First-principles data

| crystal | space group | theory | remark | result |
|---|---|---|---|---|
| TbYIn2Al4 | P4/mmm | LDA+U | - | magnetic moment 0.76 μ_B/atom |
| Cs2Ge2Se5 | P2_1/c | MACE-MPA-0 (machine-learned potential) | - | formation enthalpy -0.74 eV/atom |
| HfCuSi | Pnma | PBEsol | - | near-Fermi-level density of states (DOS, window half-width ≈ 0.4 eV) 0.415 states/eV per atom |
| Ti4S2Se5Te | P3m1 | PET-OMat-S (machine-learned potential) | doubtful: it includes the strain energy of another functional's geometry | formation enthalpy -1.10 eV/atom |